Simulation summary

At the r2SCAN meta-GGA level, Y2O2S (yttrium oxysulfide) (P6_3/mmc, #194) shows an E_f of -3.50 eV/atom.
At the r2SCAN meta-GGA level, H at an interstitial site (H(i)) in Tm5Pd2Pb (I4/mcm, #140) (remark: 4f moments left out) shows a binding energy of an extra hydrogen atom to the host lattice of 1.22 eV, a relaxation volume of one H interstitial of -1.1 Å³ and a difference in total cell magnetic moment (with minus without one interstitial H atom) of 0.00 μ_B.
At the r2SCAN+rVV10 level, antifluorite Rb2O (Fm-3m) shows a magnetic moment per atom of 0.00 μB/atom.
At the r2SCAN+rVV10 level, Na2SnCl6 (sodium hexachlorostannate) (P-31m, #162) shows a conduction-band density of states effective mass of 0.62 m_e, an electron effective mass in the lightest direction of 0.55 m_e, an effective electron mass mn* in the direction of largest mass of 0.71 m_e, a CB to CB+1 separation ΔE at the CBM k-point of 4.27 eV, a hole DOS mass of 18.21 m_e and a mh* along the lightest direction of 4.25 m_e.
According to r2SCAN meta-GGA, Cs2Cu7Se6 (C222, #21) has a density of 5.84 g/cm^3, a cohesive energy of the solid of 3.38 eV/atom and a DOS at the Fermi level of 0.276 per eV per atom.
According to r2SCAN meta-GGA, MoIrSi (Pnma, #62) has a V/N of 14.2 Å^3/atom.
According to PET-MAD, on a structure that it relaxed and DFT didn't, the LaNi3 (0001) surface (R-3m, #166) has a MLIP adsorption energy E_ads of N at the MLIP-relaxed geometry of -1.45 eV.
According to r2SCAN meta-GGA, Rh2CuGe (Fm-3m, #225) has a magnetic moment per atom of 0.00 μB/atom.
According to the DFT code (rVV10), CHA-type SiO2 with 1 CF2 bridges has a bulk modulus B (isotropic strain) of 40.9 GPa, a relative static permittivity εr(0) of 2.99 and a host–guest binding energy for H2O of 45.7 kJ/mol.
At the DFT (PBE) level, the Σ5(210) GB in Au with two Ca solutes shows a work per unit area to separate the interface into two free surfaces of 1.63 J/m2, an E_seg of -0.789 eV per solute, a segregation energy of the least strongly bound solute atom of -0.592 eV and a GB expansion of 1.74 angstrom.
At the PBEsol level, Si: silicon with 2 B and 1 Pt added, and 1 Si removed, in charge state −2, structure 144902 shows an energy referenced to the starting point of 0.89 eV.
At the HSE06 hybrid DFT level, Rb3TaS4 (I-43m, #217) shows a theoretical direct gap Eg^dir of 3.56 eV.